hexagonal Ni2AsSb (#187), -1.5% [11-20] uniaxial strain | PBEsol | volume 15 Å³/atom
rhombohedral Li2TaNbO6 (#148) | MACE-MPA-0 (machine-learned potential) | c44 105.4 GPa | Poisson's ratio (Hill) 0.224 | longitudinal acoustic velocity (polycrystalline average) 6.817 km s⁻¹ | transverse wave speed cT in a polycrystalline solid 4.063 km s⁻¹ | elastic Debye temperature θD 601.7 K
hexagonal Na3Sb (P63/mmc), +1.6% biaxial strain in the (0001) plane | RPBE (remark: without LO-TO splitting) | highest-frequency Γ mode without LO–TO splitting 192 cm^-1
monoclinic RuCo (#8), -3% [001] uniaxial strain | PBEsol | unit-cell parameter a 11.11 Å | cell parameter along the b axis 2.580 Å | lattice parameter c 4.966 Å | density 11.48 g/cm3 | average distance from each atom to its closest neighbor 2.451 Å | shortest Co nearest-neighbour distance 2.429 Å
graphane (CH) (#164), applied [11-20]–[1-100] shear of +1.5% | PBE+D3(BJ) | average distance from each atom to its closest neighbor 1.109 Å | shortest C nearest-neighbour distance 1.109 Å | distance from C to its farthest first-shell neighbor 1.109 Å
monoclinic Ru2Ir (#15) | optB88-vdW | computed VBM–CBM gap 0.0 eV
NaCrO2 (C2/m), +3% uniaxial strain along [001] | PBEsol | volume 10 Å³/atom
Au2Cu2InBi (I4mm) | PBE | ΔHf 0.0 eV atom⁻¹
tetragonal thallium gallium sulfide (#140), lattice fixed to that of TlGaSe2 | GW (G0W0 from PBE) | computed VBM–CBM gap 1.7 eV [measured: unstrained TlGaS2 (C2/c): band gap 2.45 eV (direct)]
WAsBr, 2D sheet, in-plane strain: -1%, biaxial | LDA | computed VBM–CBM gap 0.0 eV
hexagonal Cd4Ca4As3PCl4 (#187), +1% (0001) biaxial strain | PBE | unit-cell parameter a 9.472 Å | lattice parameter c 6.045 Å | density 3.561 g/cm3 | average distance from each atom to its closest neighbor 2.716 Å | shortest P nearest-neighbour distance 2.665 Å | distance from P to its farthest first-shell neighbor 2.665 Å
AlInGa2Zn2O8 (Pm), -0.5% uniaxial strain along [100] | PBEsol (remark: doubtful) | orientationally averaged effective hole mass (harmonic average) 1.149 m₀
Bi3SbSe3Te3, 2D sheet | HSE06 | computed VBM–CBM gap 0.9 eV
cubic Fe5Ag5C2 (#216) | PBE | largest local magnetic moment (spin contribution) 2.630 Bohr magnetons
monoclinic Pt3Hg3Mg2 (#6) | PBE | computed VBM–CBM gap 0.0 eV
tetragonal MoWRh3Co3 (#115) | SevenNet-0 (machine-learned potential) | frequency of the lowest Γ-point optical mode (negative values denote imaginary frequencies) 71.05 cm^-1
trigonal TaNbS3Se (#156) | rev-vdW-DF2 | ΔHf -1.1 eV atom⁻¹
CrZrHfN3 (P3m1) | PBE | total magnetic moment per atom 0.0 μ_B/atom
cubic SnZrO3 (#221) | PBEsol | volume 14 Å³/atom
orthorhombic InGaAlP3 (#44), +1.5% (001) biaxial strain | PBE | electron effective mass 0.13 m₀
rhombohedral BiPCr2O6 (#146) | rVV10+U (remark: not the ground state) | electron effective mass 2.12 m₀
Co (Fm-3m) | LDA | total magnetic moment per atom 1.6 μ_B/atom [measured: saturation moment per atom 1.7 μB (close-packed cubic)]
orthorhombic TaW7N8 (#42), lattice fixed to that of TaNb7N8 | LAK | density of states N(E) averaged over approximately EF ± 0.4 eV 0.485 states/eV per atom
cubic CsGeCl3 (Pm-3m) | CHGNet 0.3.0 (machine-learned potential) | longitudinal acoustic velocity (polycrystalline average) 3.634 km s⁻¹ | transverse wave speed cT in a polycrystalline solid 1.766 km s⁻¹ | elastic Debye temperature θD 188.7 K